rev-vdW-DF2 predicts that Co(PF₃)₄* on Co/Si-terminated CoSi₂(110) (remark: some starts fell apart, so it may be short-lived) has a d_max(Co-P) within the adsorbate of 2.08 Å and a d_max(F-P) within the adsorbate of 1.63 Å.